First-principles data

| Compound | Symmetry | Case | Functional | Remark | Result |
|---|---|---|---|---|---|
| monolayer of TiOCl2 isostructural with NbOI2 | - | relaxed from a polar start | HSE06 on r2SCAN+rVV10 geometries | not checked against measurements; another form is lower than the polar one | valence band maximum relative to the vacuum above (at 0.50 of the way from Γ to X) -8.666 eV; conduction band minimum relative to the vacuum above (at Γ) -5.136 eV |
| Zr solute at the (20-21)[1-210] symmetrical tilt grain boundary in hcp Ru | - | solute swapped for a Ru atom 2.4 Å from the plane of the boundary, one per 0.72 nm² of boundary area | r²SCAN | this method missed its lab check | segregation energy from a substitutional site in bulk Ru (negative if bound) -0.13 eV |
| non-crystalline In–Ga–Zn oxide with [In]:[Ga]:[Zn] = 2:3:1 | - | Ga atom (with a share of the trapped electrons; neighbours O at 1.96, 1.96 and 1.99 Å; nearest metal Zn at 2.32 Å; 2.84 Å from the defect) at interstitial H (charge -1; as a hydroxyl; nearest metals In at 2.6 Å, Ga at 2.8 Å, In at 2.9 Å, Ga at 3.0 Å and In at 3.1 Å) | HSE06 on r2SCAN geometries | such values missed their lab check; a learned potential made the glass; metals trap two of the electrons, and in HSE06 such forms are almost never as stable as charge +1; includes a lasting rearrangement of the glass | quadrupole coupling C_Q of ⁷¹Ga -32.8 MHz; field-gradient asymmetry η 0.49 |
| elementary step Ir(C2H4)2* + * → Ir(C2H4)* + C2H4* on Ir(100) | - | - | r2SCAN+rVV10//rev-vdW-DF2 | the same calculation in rev-vdW-DF2 missed its lab check; a bond is so stretched that an adsorbate may be little more than its pieces | activation barrier from the adsorbed reactant 0.20 eV |
| monoclinic zirconia | - | carbon in an interstitial position, spin state with total moment 1 μB for defect charge -1 and 0 μB for defect charge -2, metastable form of the defect at charge -1 | DD-r2SCAN | one charge is never the lowest (negative U); such values missed their lab check | emission width at 0 K (electron capture at charge -1) 0.54 eV |
| initially bare (110)-oriented rutile GeO2 after replacement of 3.7 × 10¹⁴ O atoms/cm² with 2 Cl per atom removed | - | simulation cell with a 1.07 nm² cross-section parallel to the surface | r2SCAN+rVV10 | sensitive to the slab's thickness | mean Bader charge before the modification (surface Ge bonded to 1 Cl of the added atoms) 2.54 e; mean Bader charge after the modification (surface Ge bonded to 1 Cl of the added atoms) 2.48 e; mean length of the intact back bonds to O before the modification (surface Ge bonded to 1 Cl of the added atoms) 1.893 Å; mean length of the intact back bonds to O after the modification (surface Ge bonded to 1 Cl of the added atoms) 1.903 Å |
| oxidation by aqueous H2O2 plus HF of the Si-Si back bond of Si(OH)-Si at a corner of an H-capped Si10 cluster ((111) model) | - | microsolvated by 3 additional waters, 1 M etchant with its components preassociated, oxidation via a stepwise route | r2SCAN-D4/SMD//B3LYP-D4 | this method missed its lab check | Gibbs energy of the reactant complex relative to the separated reactants (25 °C) 14.6 kJ/mol; Gibbs energy of the first transition state relative to the separated reactants (Si-O forms and 3 H transfers, 25 °C) 82.2 kJ/mol; Gibbs energy of the intermediate relative to the separated reactants (adduct, 25 °C) 76.3 kJ/mol; Gibbs energy of the second transition state relative to the separated reactants (Si-O forms, Si-Si breaks, O-O breaks and 3 H transfers, 25 °C) 67.2 kJ/mol; Gibbs energy of the product complex relative to the separated reactants (25 °C) -478.0 kJ/mol |
| NbP (niobium phosphide) | I41md | freestanding 1.84 nm (100) film, thickness of 11 atomic planes | PBEsol + non-self-consistent spin-orbit coupling on rescaled r2SCAN geometries | functionals differ widely on its moments | density of states at the Fermi level 0.224 states/(eV atom) |
| amorphous In-Ga-Zn oxide (In:Ga:Zn = 1:1:2) | - | O atom (neighbours Ga at 1.84 Å (which has 3 O), In at 2.09 Å (5 O), Zn at 2.16 Å (4 O), In at 2.39 Å (7 O); 2.54 Å from the defect) at an O vacancy holding one H (charge -1; as H on metal; the missing O was bonded to 1 In, 1 Ga and 1 Zn; nearest metals Ga at 1.7 Å, In at 2.2 Å, Zn at 2.4 Å, Zn at 3.1 Å and Zn at 3.2 Å) | r²SCAN | not checked against measurements; a learned potential made the glass; it may ionize in a larger cell; metals trap two of the electrons, and in HSE06 such forms are almost never as stable as charge +1; without the cell's charged background, about 0.2 eV higher per unit of positive charge; with the core hole its sign may differ | initial-state O 1s binding-energy shift (relative to its element's mean in the defect-free film) -0.39 eV; initial-state O 1s binding-energy shift (relative to the same atom without the defect) 0.33 eV |
| O vacancy near the a-Al2O3/monolayer-WSe2 interface | - | 3-coordinated site (all Al) in amorphous Al2O3, 5.5 Å away from interface 2 | TASK | one site in one model; shallow levels aren't counted; includes a wider rearrangement of the stack; a lower structure may be missing | stable charge with the Fermi level at the VBM of monolayer WSe2 2 e; stable charge with the Fermi level at the CBM of monolayer WSe2 0.00 e |
| diamond cubic silicon | - | zinc-platinum pair (Zn(Si)–Pt(Si)), charge 0, atom: Si with 1 Pt at 2.35 Å and 3 Si at 2.37 to 2.38 Å, 2.3 Å from the defect | PBEsol ΔSCF on r2SCAN geometries | such values missed their lab check; one k-point can split like atoms by about 0.3 eV; the frozen core may make Si's shifts 10 to 20% too large; less sure, as charge may have moved towards the hole | core-level Si 2p binding-energy shift (relative to the perfect crystal) 0.18 eV |
| antiparallel bilayer of CdI2-type ZnBr2 on PtSe2 sliding from AbC AcB to AbC BaC stacking | - | stacking sequence read from the bottom up, capital letters denote anions, lattice-matched by strain | r2SCAN+rVV10 | not checked against measurements | sliding barrier (out of AbC BaC stacking) 14.93 meV per unit cell; sliding barrier per area (out of AbC BaC stacking) 1.259 meV/Å²; sliding barrier (out of AbC AcB stacking) 10.72 meV per unit cell |
| the aqueous cleavage of the Zr-O bond of Zr(OH)3-OSi(OH)3 (a cluster model of a silicate of Zr) by H2O2 (keeping its O-O bond) | - | 3 further explicit waters, etchant at 1 mol/L, a path on which the metal first binds the new group | r2SCAN-D4/SMD//B3LYP-D4 | this method missed its lab check; includes the metal's uptake of water; the metal may hold too few waters; forms with a further bridge, which can be much lower, were left out | Gibbs energy of the third intermediate relative to the separated reactants (with the bond whole and a new group other than water on the metal, 25 °C) -69.5 kJ/mol; Gibbs energy of the fourth transition state relative to the separated reactants (2 H transfers, 25 °C) -38.1 kJ/mol; Gibbs energy of the fourth intermediate relative to the separated reactants (with the bond whole and a new group other than water on the metal, 25 °C) -38.1 kJ/mol; Gibbs energy of the fifth transition state relative to the separated reactants (Zr-O breaks, 25 °C) -21.3 kJ/mol; Gibbs energy of the product complex relative to the separated reactants (25 °C) -39.0 kJ/mol |
| isolated Cl adatom on the bare NiAl(110) surface | - | - | transition-state theory on r2SCAN+rVV10 | this method missed its lab check on barriers; only a scale, as the barrier is under 3 kT | rate per path of hopping in the easiest direction (25 °C) 3.9e+11 s⁻¹; rate per path of hopping in the easiest direction (100 °C) 5.7e+11 s⁻¹; rate per path of hopping in the easiest direction (250 °C) 8.8e+11 s⁻¹; rate per path of hopping in the easiest direction (400 °C) 1.1e+12 s⁻¹ |
| cluster of 5 Sb atoms on Ag(111) | - | putative global minimum, unreacted with the surface | GGA-PBEsol | the same calculation in r2SCAN+rVV10 missed its lab check | binding energy per atom against isolated adatoms (positive if bound) 0.44 eV; energy to detach one atom as an isolated adatom 0.39 eV; binding energy per atom against free atoms (positive if bound) 3.43 eV; energy to split into adsorbed clusters of 3 and 2 atoms 0.38 eV |
| rutile tin dioxide | P42/mnm | tantalum-aluminum pair (Ta(Sn)–Al(Sn)), charge +1, spin 1/2, about Cs symmetry, nucleus: Sn with 6 O at 2.03 to 2.25 Å, 2.25 Å from the atom with the most spin | DD-PBE0 on HSE06 geometries | - | net spin on the atom (in its Voronoi cell) -0.006 electrons |